DFT results

compound & symmetry & case & experimental value & method & remark & result \\
\hline
InY3N4 & R-3m & -1.6% strain applied along the [0001] axis & - & r²SCAN & - & volume 14 Å³ per atom \\
chalcopyrite AlAgSe2 & - & - & - & GGA-PBEsol & - & elastic constant C33 73.17 GPa; elastic constant C44 22.11 GPa; νH 0.369; speed of sound (longitudinal, polycrystalline) 4.134 km s⁻¹; transverse acoustic velocity vT in polycrystalline form 1.884 km s⁻¹; elastic Debye temperature θD 218.9 K \\
W2GeSiO8 & C2/m & - & - & LAK & - & mean density of states in a window of roughly ±0.4 eV centred on EF 0.266 states/eV per atom \\
HfWZr2Se8 & - & 2D slab & - & GFN1-xTB (tight binding) & doubtful: the average over energy may be far from the value at the Fermi level itself, and can even change the other way & mean density of states in a window of roughly ±0.2 eV centred on EF 0.942 states/eV per atom \\
AlGa3In2P6 & Cm & +1.6% (100) biaxial strain & - & GGA-PBEsol & - & directionally averaged hole effective mass (harmonic mean) 0.244 m_0; strain-induced change in total energy 5.255 meV atom⁻¹; average in-plane stress (σxx + σyy)/2 (tensile > 0) 2.442 GPa \\
full-Heusler AlFe2Nb & Fm-3m & - & - & HSEsol & doubtful: the step to a band edge, which was taken from another method's bands, may not hold here & calculated band-gap energy 1.7 eV \\
Ag2S & Pn-3m & - & Ag2S (β, acanthite, P21/c): formation enthalpy = -7.6 kcal/mol, or -0.11 eV/atom & PBE+D3 & doubtful: it includes the strain energy of another functional's geometry & enthalpy of formation 0.0 eV atom⁻¹ \\
In3AsSb2 & I-4m2 & +2.25% (001) biaxial strain & - & GGA-PBEsol & - & minimum optical phonon frequency ω_min at the Γ point (imaginary modes negative) 36.47 cm-1 \\